Calculated properties

| Formula | Space group | Case | Theory | Remark | Result |
|---|---|---|---|---|---|
| V_O in a-In-Ga-Zn-O (In:Ga:Zn = 5:1:6) | - | Δμ = 0 relative to ½O2, EF = CBM, sample 1 with 162 atoms | DD-PBE0 | a learned potential made the glass; not checked against measurements | min. E_f over sites (charge state +2) 1.97 eV; min. E_f over sites (charge state 0) 2.50 eV |
| a-GaZnO (Ga:Zn = 1:2) | - | Zn atom (neighbours O at 1.93, 1.94, 1.96 and 1.97 Å; nearest metal Zn at 2.78 Å; 4.0 Å from the defect) at an O vacancy (charge +1; the missing O was bonded to 1 Ga and 3 Zn; nearest metals Zn at 2.0 Å, Zn at 2.1 Å, Zn at 2.3 Å, Zn at 3.0 Å and Ga at 3.0 Å) | LAK on r²SCAN geometries | a learned potential made the glass; this form is never the stable one in HSE06 | Ns↑ − Ns↓ in the atom's PAW sphere -0.002 electrons; np↑ − np↓ within the atomic PAW sphere -0.002 electrons; net spin of d character in the atom's projector augmented-wave sphere 0.002 electrons |
| Si(111), with one Br on each top Si atom | - | etch step (*Si)2SiBr2 + HBr(g) → (*Si)SiBr3 + *SiH (HBr breaking the Si-Si back bond; once the site has reacted with 1 HBr), 1.15 nm² cell | r²SCAN+rVV10 | not checked against measurements; includes the strain of a crowded layer | adsorption energy E_ads prior to reaction, with negative values for exothermic adsorption -0.24 eV |
| an isolated pair of neutral Cd and Hf atoms | - | lowest electronic state found, the interaction energy over the bare nuclei's repulsion | scalar-relativistic r²SCAN | not checked against measurements; lacks spin-orbit coupling, which matters here | Coulomb screening function at an internuclear distance of 1.1 Å 0.00354; Coulomb screening function at an internuclear distance of 1.2 Å 0.00252; Coulomb screening function at an internuclear distance of 1.3 Å 0.00180; Coulomb screening function at an internuclear distance of 1.4 Å 0.00129; Coulomb screening function at an internuclear distance of 1.5 Å 0.000930; Coulomb screening function at an internuclear distance of 1.6 Å 0.000672 |
| Pd at the Σ13 (320)[001] symmetric tilt grain boundary in fcc Cu | - | substituting on the most open Cu site, one solute atom per 0.69 nm² | r2SCAN | this method missed its lab check | energy of the segregated solute minus that of the solute on a substitutional site in bulk Cu -0.39 eV |
| amorphous-phase CaMgSi2O6 | - | reaction Si-O + H2O → Si-OH + H-O of one molecule with one Si-O bond, at one 1.91 Å bond selected for low product energy, attacked Si coordinated by 5 O, leaving O by 2 Si and 1 Mg, its other bonds at 93° and 138° to the breaking bond | PBE0-D3(BJ) on r²SCAN+rVV10 geometries | barely checked against measurements; a learned potential made the glass; other bonds change too; probably about 0.2 eV too low, to judge by coupled cluster on molecules; the search is unsure in glasses with a metal; the highest of 2 saddles | transition-state energy relative to the gas-phase molecule and pristine glass 0.44 eV |
| GaAs (F-43m) with Se on 3.12% of the As sites (6.9×10²⁰ cm⁻³) | - | periodic array of neutral dopants, at the undoped r2SCAN lattice, no spin-orbit coupling | TASK on r²SCAN geometries | not checked against measurements | number of free electrons donated by each dopant atom 1 |
| aqueous conversion of [Co(C3H5NO2S)(H2O)3] (octahedral, quartet, ligand bound by 1 amine N, 1 carboxyl O and 1 thiol S) to [Co(C3H5NO2S)(H2O)4] (octahedral, quartet, ligand bound by 1 amine N and 1 thiol S) | - | balanced by liquid water; ligand, in any protonation state: L-cysteinate | PBE0-D3(BJ)/SMD//B3LYP-D4 with no outer waters | not checked against measurements | ΔG⦵ at 25 °C 15.8 kJ/mol |
| rhodium vacancy on the (311) face of fcc rhodium | - | larger surface supercell with 165 sites in total, non-reconstructed | RPBE | the same calculation in r2SCAN missed its lab check on pure metals' adatoms | migration barrier along [0-11] 1.00 eV; Em (⊥ [0-11]) 1.39 eV |
| 2H-phase WS2 (P63/mmc) with 12.5% substitution of V for W (dopant density 2.3×10²¹ cm⁻³) | - | layered bulk, neutral dopants in a periodic supercell, undoped r2SCAN+rVV10 lattice parameters, without SOC | r²SCAN on r²SCAN+rVV10 geometries | the same calculation in HSE06 missed its lab check | theoretical hole-induced band gap change in the pristine host (jellium model, equal carrier density) 0.021 eV; hole effective mass from the plasma frequency (undoped host in jellium, same p) 0.862 m₀; bare plasma frequency ωp of the pristine host at equal hole density in a uniform neutralising background 1.92 eV |
| a-InGaZnO4 cooled at a rate of 270 × 10¹² K/s | - | O atom (bonded to 1 Ga and 3 Zn; 3.91 Å from the defect) at an O vacancy holding one H (charge +1; as H on metal; the missing O was bonded to 2 In, 1 Ga and 1 Zn; nearest metals In at 2.0 Å, Zn at 2.2 Å, In at 2.8 Å, Ga at 3.3 Å and Ga at 3.5 Å) | r2SCAN | such values missed their lab check; a learned potential made the glass; includes a lasting rearrangement of the glass | ¹⁷O C_Q -3.63 MHz; EFG asymmetry parameter η 0.12 |
| wurtzite AlN with Zn on 8.33% of the cation sites and Si on 8.33% of the cation sites | - | stress-free, one quasi-random Al40Zn4Si4N48 cell | r²SCAN+rVV10 | not checked against measurements | unit-cell dimension a 3.101 Å; unit-cell parameter c 4.988 Å |
| H-covered Si(110) | - | neutral N atom on Si's site, cell cross-section 1.25 nm² parallel to the surface | RPBE//r²SCAN+rVV10 | r2SCAN+rVV10 missed its lab check; includes a rearrangement of the surface | E_seg (layer 6 → top layer), negative if favorable -1.09 eV; ΔE_seg(L6→L2), negative for favourable segregation -0.32 eV; segregation energy from the 6th to the 3rd atomic layer, negative if favorable 0.02 eV; segregation energy from layer 6 to layer 4, negative if favorable -0.01 eV |
| a-InGaO (In:Ga = 3:1) | - | O atom (bonded to 2 In and 2 Ga; to 1 In and 2 Ga without the defect; 3.97 Å from the defect) at an O vacancy holding one H (charge -1; as H on metal; the missing O was bonded to 2 In and 1 Ga; nearest metals In at 2.0 Å, In at 2.0 Å, In at 3.4 Å, In at 3.4 Å and In at 3.5 Å) | r2SCAN | not checked against measurements; a learned potential made the glass; metals trap two of the electrons, and in HSE06 such forms are almost never as stable as charge +1; without the cell's charged background, about 0.2 eV higher per unit of positive charge; with the core hole its sign may differ | initial-state O 1s binding energy relative to the average for oxygen in the defect-free film -0.10 eV; initial-state ΔBE(O 1s) vs. the same atom without the defect -0.31 eV |
| gaseous AuCl(PMe3)⁻ | - | doublet, in loosely held pieces, anion of: chloro(trimethylphosphine)gold | ωB97X-D3(BJ) | the ion is at best metastable | Hirshfeld charge q(Au) -0.32 e; Hirshfeld charge q(Cl) -0.50 e; Hirshfeld spin on Au 0.81; Hirshfeld spin on Cl 0.15 |
| the second transition state in the aqueous cleavage of the Si-Si bond of Si(SiH3)F2-SiH3 (a cluster model of silicon) by HF | - | 6 further explicit waters, etchant at 1 mol/L, associative path; at this point: Si-Si breaks | B3LYP-D4/C-PCM | - | distance between the central Si and the leaving Si 3.424 Å; absolute value of the imaginary frequency 70 cm⁻¹ |
| aqueous conversion of [Fe(C4H5NO4)(H2O)3]⁺ (octahedral, sextet, ligand bound by 1 amine N and 2 carboxyl O) to [Fe(C4H6NO4)(OH)(H2O)2]⁺ (octahedral, sextet, ligand bound by 1 amine N and 2 carboxyl O, protonated at carboxyl O) | - | balanced by liquid water; ligand, in any protonation state: iminodiacetate | LC-ωPBE-D3(BJ)/SMD//B3LYP-D4 with no outer waters | not checked against measurements | ΔG⦵ at 25 °C 19.0 kJ/mol |
| InP | F-43m | cleavage through a sheet of interstitial H in the (110) plane, 4.05 H per nm² or 1 per primitive cell of the plane, neutral cell, cut between atomic planes 2.09 Å apart, with In and P outermost on both sides | HSE06 on r²SCAN geometries | not checked against measurements | change in relaxed cleavage energy per hydrogen atom (energy of segregation from the crystal to the cleaved surface, negative means embrittlement) -1.36 eV; relative shift of the relaxed separation work from the pure-crystal value -64.8 %; relaxed W_sep (total for the two surfaces) 0.479 J m-2 |
| GaAs (F-43m) with Si replacing 3.7% of the As atoms (8.1×10²⁰ cm⁻³) | - | neutral dopants on a regular lattice, r2SCAN cell of the dopant-free crystal, SOC off | r2SCAN | not checked against measurements | Fermi level depth below the valence band maximum (undoped host, rigid-band approximation, same hole concentration) 0.251 eV; Fermi-level DOS of the undoped crystal in the rigid-band approximation (RBA) at the same hole density p 5.1e+21 per eV per cm³ |
| gaseous MoCl(CO)2 | - | name: dicarbonylchloromolybdenum | binary-encounter-Bethe (BEB) theory on Hartree-Fock orbitals with an ωB97M-V threshold | not checked against measurements; Hartree-Fock's electronic state may differ from DFT's; a ground state's spin is unsure | peak total electron-impact ionisation cross-section 12.7 Å²; electron kinetic energy at the ionisation cross-section peak (E_peak) 82 eV |
| cubic diamond (carbon) | - | point defect H_C, defect charge +1, H relaxes away from the ideal site | r2SCAN | - | H displacement from the ideal lattice site 0.63 Å |
| β-Si3N4(0001) bearing 6.0 NH2 groups and 6.0 NH groups per nm² | - | reaction N-H* + B2H6 → N-B2H5* + H2 (first ligand exchange), cell cross-section 1.50 nm² parallel to the surface | r²SCAN+rVV10 | not checked against measurements; other bonds change too | E_rxn (separated products vs. separated reactants) -0.72 eV; reaction energy from separated reactants to adsorbed products, before desorption -0.77 eV; desorption energy of the gas-phase product 0.05 eV |
| HfO2 in the monoclinic P21/c phase | - | epitaxially strained to the (001) plane of the polar phase at -1% biaxial strain, in its own lowest-energy orientation | r2SCAN | not checked against measurements | shortest pseudocubic lattice parameter 4.980 Å; pseudocubic lattice parameter bpc, with apc ≤ bpc ≤ cpc 5.194 Å; long-axis lattice parameter of the pseudocubic cell 5.317 Å |
| W(CO)(NO)⁻ formation from gaseous W(CO)2(NO) by electron-induced dipolar dissociation with loss of CO⁺ | - | - | PBE0-D3(BJ)//ωB97X-D3(BJ) | not checked against measurements | thermodynamic threshold energy at 0 K 14.42 eV |